First-principles data

r²SCAN gives O_i defect in amorphous In-Ga-Zn oxide, cation ratio In:Ga:Zn = 2:1:2 (charge -2, as an oxide ion, with O bonded to Ga at 1.95 Å, In at 2.13 Å, In at 2.19 Å) (remark: a learned potential made the glass) a maximum harmonic wavenumber ν̃_max of the defect atoms, host held fixed of 504 cm^-1 and a Bader charge of that O of -1.31 e. r²SCAN predicts that interstitial O in amorphous In-Zn-O with an In/Zn atomic ratio of 5/1 (charge -2, as an oxide ion, with O bonded to In at 2.01 Å, In at 2.09 Å, In at 2.09 Å) (remark: a learned potential made the glass) has a maximum harmonic wavenumber ν̃_max of the defect atoms, host held fixed of 660 cm^-1 and a Bader charge of that O of -1.25 e. r²SCAN gives interstitial Cl in amorphous In-Zn-O with an In/Zn atomic ratio of 2/1 (charge -1, as a chloride ion, with Cl bonded to Zn at 2.51 Å, In at 2.63 Å, In at 2.71 Å) (remark: a learned potential made the glass) a maximum harmonic wavenumber ν̃_max of the defect atoms, host held fixed of 232 cm^-1 and a Bader charge of that Cl of -0.67 e. r²SCAN predicts that the chlorine-on-oxygen substitutional defect in Ga2O3 (amorphous) (charge +1, as a chloride ion, with Cl bonded to Ga at 2.33 Å, Ga at 2.41 Å, Ga at 2.51 Å) (remark: a learned potential made the glass) has a maximum harmonic wavenumber ν̃_max of the defect atoms, host held fixed of 326 cm^-1 and a Bader charge of that Cl of -0.64 e. r²SCAN predicts that interstitial F in amorphous Ga-Zn-O with an Ga/Zn atomic ratio of 1/1 (fluoride-type F with two Zn nearest neighbors (1.94, 1.99 Å), defect in the -1 state) (remark: a learned potential made the glass) has a maximum harmonic wavenumber ν̃_max of the defect atoms, host held fixed of 459 cm^-1 and a Bader charge of that F of -0.80 e.